Simulation summary

Q: What does HSE give for C4 Mo1 Ti2 Zr1(11-20) surface (space group R3m) (4.7 Å thick film) (remark: doubtful: it includes the strain energy of another functional's geometry)?
A: The surface formation energy is 3.53 J/m².

Q: What does PET-OMat-S (machine-learned potential) give for the (001) surface of Sc2Mo2C3 (space group C2/m) (10.3 Å film)?
A: The surface formation energy is 1.70 J/m².

Task: estimate the r²SCAN result for Rh1 Ti2(001) surface (space group I4/mmm) (14.5 Å thick film).
Answer: surface formation energy 2.83 J/m²

Task: estimate the PBEsol+SOC result for Fe2 Mn1 Pt1(100) surface (space group I4/mmm) (3.6 Å thick film) (remark: not the ground state).
Answer: surface formation energy 2.25 J/m²

Task: estimate the HSE result for Br3 Ge1 In1(10-11) surface (space group R-3) (12.2 Å thick film) (remark: doubtful: it includes the strain energy of another functional's geometry).
Answer: surface formation energy 0.02 J/m²

Q: What does MACE-MPA-0 (machine-learned potential) give for scheelite-type HfGeO4(101) surface (4.4 Å thick film)?
A: The surface formation energy is 0.95 J/m².

Q: What does r²SCAN+SOC give for the (010) surface of Pb3SnS4 (space group C2/m) (10.4 Å film) (remark: doubtful: it includes the strain energy of another functional's geometry)?
A: The surface formation energy is 0.44 J/m².

Task: estimate the MACE-MPA-0 (machine-learned potential) result for Cs1 Er1 S2(11-20) surface (space group R-3m) (8.1 Å thick film).
Answer: surface formation energy 0.47 J/m²

Q: What does HSE12s give for the (110) surface of Pd4AgO8 (space group C2/m) (5.2 Å film) (remark: doubtful: it includes the strain energy of another functional's geometry)?
A: The surface formation energy is 1.21 J/m².

Q: What does HSE give for the (010) surface of Hf2TiCrC4 (space group C2/m) (7.8 Å film) (remark: doubtful: it includes the strain energy of another functional's geometry)?
A: The surface formation energy is 3.49 J/m².

Task: estimate the PET-OMat-S (machine-learned potential) result for Ge2 Mo1 Si4 Ti2(001) surface (space group C222) (19.6 Å thick film).
Answer: surface formation energy 1.74 J/m²

Task: estimate the MACE-MPA-0 (machine-learned potential) result for Ni3 V2(100) surface (space group Cmcm) (12.6 Å thick film).
Answer: surface formation energy 2.31 J/m²